Computed values

| Crystal | Space group | Functional | Volume [Å³ per atom] |
|---|---|---|---|
| Fe7Si | I4/mmm | PET-OMat-S (machine-learned potential) | 11 |